DFT results

- rhombohedral CsKLiP (space group R3m): N12-SX calculated smallest direct gap 0.190 eV
- trigonal AgLi2LaP2 (space group P-3m1), -3% [0001] uniaxial strain: GW (G0W0@r2SCAN) calculated smallest direct gap 0.710 eV